Formula  Case  Theory  Remark  Result
the reaction SiH2I2* → SiHI2* + H* on Si-terminated NbSi2(10-12) precovered with 3.9 N(CH3)2 per nm²  1.53 nm² cell  harmonic transition-state theory on r2SCAN+rVV10//rev-vdW-DF2  the same calculation in rev-vdW-DF2 missed its lab check on clean surfaces' barriers; an adsorbed state may be short-lived; it may split as it lands; the surface itself rearranges; the layer rearranges into a higher form than its reference, and a lower one may exist; only an estimate, as no saddle converged  log10 k_f(200 °C) in s⁻¹ 9.4; log10 k_f(300 °C) in s⁻¹ 9.9; log10 k_f(400 °C) in s⁻¹ 10.2
(001)Si/Si3N4 structure  Si atom (bonded to 1 N at 1.78 Å and 3 Si at 2.36 to 2.55 Å; 2.5 Å from the defect's centre; 1.5 Å into the Si from the interface) at a Si vacancy (charge -1; spin moment 1 μB; 3.8 Å into the Si from the interface) in a stack  PBEsol ΔSCF on HSE06 geometries  atoms' shifts narrowly missed their lab check; one small model of the interface; atoms move off their sites; the frozen core made Si's shifts 12% too large in test molecules  ΔE_init(Si 2p) relative to the mean binding energy inside the defect-free Si 0.06 eV; screening contribution to the Si 2p binding-energy shift with respect to the average inside the silicon without the defect 0.09 eV
initially bare a-Al2O3 with 0.9 HBr adsorbed per nm²  1.11 nm² cell  r2SCAN+rVV10  a rebuilt layer, which a real surface needn't reach; from a provisional projection; one patch of a glass that a learned potential made  initial-state average ICOHP of the back bonds to Al left unbroken, for surface O that gains 1 added H neighbors -7.38 eV; final-state average ICOHP of the unbroken back bonds to Al of surface O atoms having 1 added H neighbours -5.24 eV
abstraction reaction Ga(C2H5)3 + NH2 → Ga(C2H4)(C2H5)2 + NH3 in the gas phase  -  ωB97M-V//ωB97X-D3(BJ)  this method missed its lab check on activation energies  H(TS) − H(separated reactants) at 298 K on the doublet (S = 1/2) surface -55.2 kJ mol⁻¹
a Si dangling bond (backed by two Si and one O) near the interface of Al2O3 on Si(001)  0.6 Å into the Si from interface 1, the upper (001) face of Si against Al2O3, total charge 0, reaction: Si-H + NH3 → Si-NH2 + H2  RPBE + transition-state theory with a kT/h prefactor  one path at one site in one model; the bonds that change differ from those named; not checked against measurements  log10(k_f/s⁻¹) with zero-point energy correction at 125 °C 2.6; log10(k_f/s⁻¹) with zero-point energy correction at 400 °C 7.1
cubic (zinc-blende) ZnS(110) with a 1:1 H2S:top-layer Zn ratio, one third of the H2S split to SH + H  Br atom (bonded to Zn of the surface; accepting 2 H bonds from S) of reacted HBr (split into Br (on Zn) and H (on S)), coverage 0.82 per nm²  HSE06 ΔSCF on r2SCAN+rVV10 geometries  its lab check passed, but had no case like this; the surface is metastable, as it has a lower form; other products may be lower  Br 3d5/2 binding energy (referenced to the vacuum level of the adsorbate-free surface, calibrated to one measured line) 73.24 eV
Si(100)-(2×1), with one OH and one H on each dimer, and every OH on the same side of the row  reaction O-H* + O-GaMe2* → (O)2GaMe* + CH4 (later ligand exchange; following O-H* + GaMe3 → O-GaMe2* + CH4; the grafted Ga is bonded to one O and one OH of the surface), 1.18 nm² cell  transition-state theory on r2SCAN+rVV10  this method missed its lab check on barriers  common logarithm of the barrier-crossing rate coefficient in s⁻¹ at 100 °C -0.4; common logarithm of the barrier-crossing rate coefficient in s⁻¹ at 200 °C 2.3; common logarithm of the barrier-crossing rate coefficient in s⁻¹ at 300 °C 4.1; common logarithm of the barrier-crossing rate coefficient in s⁻¹ at 400 °C 5.3
gas-phase reaction SiF(OCH3)3 + CH3OH → Si(OCH3)4 + HF  -  transition-state theory with Eckart tunneling on PW6B95-D3(BJ)//ωB97X-D3(BJ)  the same calculation in ωB97M-V missed its lab check on rates  log₁₀ of the rate coefficient in cm³ molecule⁻¹ s⁻¹ at 100 °C in the high-pressure limit -28.2; log₁₀ of the rate coefficient in cm³ molecule⁻¹ s⁻¹ at 200 °C in the high-pressure limit -25.3; log₁₀ of the rate coefficient in cm³ molecule⁻¹ s⁻¹ at 300 °C in the high-pressure limit -23.5; log₁₀ of the rate coefficient in cm³ molecule⁻¹ s⁻¹ at 400 °C in the high-pressure limit -22.1